According to r2SCAN, Na4MgGe2Se6 [C2] has an isochoric specific heat at 298 K of 0.420 J/(g K).